Relaxed structures from a DFT study of the recoil ejection of Hf from the surface of initially bare monoclinic HfO2(-111), then modified (O replaced by 2 Cl: 3.1 per nm²)

They can include metastable forms, forms that only their symmetry keeps from distorting, and reference structures, such as a clean host or a free molecule. Many lattices were held, and may come from another functional. Learned potentials proposed many of the starting structures, and made any amorphous part.

A slab (8 Cl, 36 Hf and 68 O atoms), relaxed in r2SCAN with the first 36 atoms held:
112
Lattice="11.8704 0 0 -4.9449 11.0328 0 0 0 24.1" pbc="T T F"
O 7.925 3.174 2
O 2.319 6.852 2
O -3.286 10.529 2
O 10.59 0.415 2.448
O 4.985 4.093 2.448
O -0.62 7.771 2.448
O 4.385 0.5 2.553
O -1.22 4.177 2.553
O 5.045 7.855 2.553
O 8.164 0.628 2.949
Hf 9.442 2.306 2.904
O 2.559 4.306 2.949
Hf 3.837 5.984 2.904
O -3.046 7.983 2.949
Hf -1.768 9.662 2.904
O 1.771 1.988 3.136
O 8.036 5.665 3.136
O 2.431 9.343 3.136
Hf 3.791 2.556 3.16
Hf -1.815 6.234 3.16
Hf 4.451 9.911 3.16
Hf 6.25 0.095 3.445
Hf 0.579 0.316 3.425
Hf 0.645 3.773 3.445
Hf 6.844 3.994 3.425
Hf 6.91 7.45 3.445
Hf 1.239 7.671 3.425
O 5.826 2.099 3.943
O 0.221 5.776 3.943
O 6.486 9.454 3.943
O -0.571 2.208 4.154
O 5.695 5.886 4.154
O 0.089 9.564 4.154
O 8.513 3.061 4.492
O 2.908 6.738 4.492
O -2.697 10.416 4.492
O 3.715 2.9 5.107
O -1.877 6.568 5.132
O 4.403 10.246 5.12
O 6.633 0.153 5.495
O 1.013 3.85 5.498
O 7.315 7.515 5.513
O 0.232 0.27 5.726
O 6.502 3.964 5.724
O 0.902 7.648 5.74
Hf 5.47 2.037 6.032
Hf 6.175 9.356 6.015
Hf -0.14 5.727 6.066
O 4.217 0.427 6.227
O 4.889 7.776 6.184
Hf -0.283 2.255 6.274
O -1.38 4.086 6.268
Hf 5.978 5.934 6.299
Hf 0.372 9.617 6.297
O 9.673 1.656 6.542
Hf 8.536 3.474 6.482
O 4.048 5.378 6.54
Hf 2.935 7.198 6.451
O -1.563 9.049 6.54
Hf -2.684 10.867 6.451
Hf 8.384 0.109 6.724
Hf 2.76 3.812 6.718
Hf -2.787 7.456 6.789
O 1.747 1.841 7.041
O 8.068 5.471 7.071
O 2.472 9.203 7.064
O 7.239 1.919 7.197
O 1.643 5.626 7.256
O -3.966 9.294 7.283
O 4.428 2.923 7.538
O -1.126 6.55 7.627
O 5.163 10.181 7.579
O 6.051 6.466 8.345
O 0.467 10.016 8.332
O -0.256 2.668 8.379
O 3.261 7.265 8.567
O -2.402 10.989 8.564
O 8.886 3.4 8.672
O 8.162 0.13 8.844
O 2.371 3.683 8.819
O -3.234 7.351 8.885
O 6.45 3.846 9.084
Hf 7.761 5.389 9.127
Hf 1.516 1.718 9.166
Hf 2.133 9.047 9.157
O 5.556 1.337 9.265
O 0.177 0.173 9.427
Hf 7.378 2.011 9.394
Hf 2.056 5.708 9.409
O 0.897 7.502 9.376
Hf -3.57 9.364 9.425
Hf 4.488 3.243 9.521
Hf 5.218 10.461 9.51
O 0.132 5.134 9.725
O -1.525 8.948 9.709
Hf -1.191 3.677 9.807
O 4.097 5.196 9.831
Hf -1.094 6.976 9.754
O 6.366 8.786 9.835
Hf -0.717 10.884 9.794
Hf 4.913 7.169 9.865
O 3.291 1.716 10.21
O -2.359 5.297 10.158
O 3.945 9.039 10.171
Cl 9.448 1.553 11.036
Cl 1.123 10.078 11.321
Cl 0.529 2.71 11.383
Cl 6.693 6.185 11.362
Cl 2.773 6.763 11.638
Cl -2.88 10.403 11.637
Cl 6.304 2.698 11.657
Cl -0.889 7.085 12.139
